Simulation summary

monoclinic hafnium dioxide [No. 14], (H$_{\mathrm{i}}$ + Ba$_{\mathrm{Hf}}$) complex, charge 0, spin 1/2, about C1 symmetry, nucleus: Hf with 7 O at 1.98 to 2.35 Å, 2.28 Å from the atom with the most spin / HSE06 (remark: this charge is never the stable one; the isotropic part lacks core polarization) / ¹⁷⁷Hf principal hyperfine coupling constant (smallest in magnitude): -19.3 MHz / ¹⁷⁷Hf HFC principal value A$_{ii}$ (second largest in magnitude): -20.3 MHz / ¹⁷⁷Hf principal hyperfine coupling constant (largest in magnitude): -21.6 MHz